With HSE06, we obtain for N on O's site in amorphous InGaZnO4 (cooled at 3 K/ps) (at an O site originally bonded to Ga at 1.84 Å, Ga at 1.86 Å, In at 2.20 Å) (remark: a learned potential made the glass; not checked against measurements, and a related check on crystals missed; a single hole may be bound too weakly; one site in one model; includes a lasting rearrangement of the glass) a transition level ε(+1/0) measured down from the CBM of 1.25 eV and a transition level ε(+1/0) measured from the VBM of 1.48 eV.